Simulation summary

| crystal | symmetry | system | functional | density of states within about 0.2 eV of the Fermi level [states/eV per atom] |
|---|---|---|---|---|
| Ge2HfSi2Ti (100) surface | C2, No. 5 | 8.7 Å thick film | DFT-LDA | 0.484 |